Calculated properties

formula  symmetry  case  method  remark  result
VTaO2Se2  Cmmm  -  PBEsol  -  atomic volume 15.4 A^3/atom
FeCoMn₂  F4̄3m, cubic  (111) biaxial strain, ε = +2%  PBE  -  lattice parameter along the a axis 5.731 Å; crystallographic density Dx 7.933 g cm⁻³; ⟨dNN⟩ 2.426 Å; smallest first-neighbour distance of manganese 2.422 Å; largest Mn–ligand distance in the first coordination shell 2.501 Å; strain perpendicular to the (111) plane -0.979 %
Ge₂Si  I4̄m2, tetragonal  (110) biaxial strain, ε = -1%  PET-MAD-S 1.6 (machine-learned potential)  -  atomic volume 21.6 A^3/atom
TaWS₃Se  P3m1, trigonal  -  PBE+D3(BJ)  -  atomic volume 18.7 A^3/atom
Ta3NbC4  I4/mmm  -1.5% uniaxial strain along [100]  PET-MAD-S 1.6 (machine-learned potential)  -  atomic volume 11.0 A^3/atom
ordered Mg₀.₅Cd₀.₅CuO₂  Pm, monoclinic  -  PBE  doubtful: the cell isn't fully relaxed  magnetization M 0.00 μB/atom
Ruddlesden–Popper Ba₃Zr₂O₇  -  -  optB88-vdW  -  atomic volume 16.2 A^3/atom
Na2CO3  C2/m  -  PBE0@PBE  -  calculated band gap 6.46 eV